Simulation summary

Crystal & Symmetry & System & Theory & Result \\
\hline
SrZnB2O5 & C2 & - & r2SCAN & volumetric mass density 3.97 g/cm^3; formation energy with respect to competing phases 23 meV/atom; cohesive energy (E_coh) 5.93 eV per atom \\
Nb4O5 & Cmmm & (010) surface, sites: 1 & RPA, on RPBE's structures & RPA adsorption energy of CO -0.55 eV \\
AgZn3InS5 & P2_1 & - & r2SCAN & mean atomic volume 21.4 Å³/atom \\
LaRuGe & P4/nmm & compare: mixture & PBEsol against the same mixture relaxed again & formation energy with respect to competing phases (PBEsol) -32 meV/atom \\
Zn4Ta2O9 (0001) surface & P-3c1 & - & r2SCAN & electron affinity (semilocal DFT) 2.58 eV; semilocal IP 6.18 eV \\
MgH2Se2O8 & P2_1/c & - & r2SCAN+rVV10 & net spin moment 0.00 Bohr magnetons per atom \\
In16BiAs15 & I-43m & - & HSEsol & volumetric mass density 5.85 g/cm^3; formation energy with respect to competing phases 9 meV/atom \\
enargite-type Cu3PSe4 & - & - & r2SCAN & volumetric mass density 5.47 g/cm^3; formation energy with respect to competing phases -18 meV/atom; cohesive energy (E_coh) 3.35 eV per atom \\